Computed values

1. α-cristobalite SiO2(101) with 4.9 single silanols per nm², band of the torsion of OH bonded to Hf (one mode per cell) at the reacting site before the step Hf-O-H* + InMe3 → Hf-O-InMe2* + CH4 (earlier: HfCl4 binds at O-H and loses Cl as HCl, then H2O replaces the grafted group's Cl with OH, releasing HCl (three times)), 1.6 nm² cell: rev-vdW-DF2 (remark: not checked against measurements; less sure, as it couples to atoms that were held) out-of-plane IR intensity per cell 18 km/mol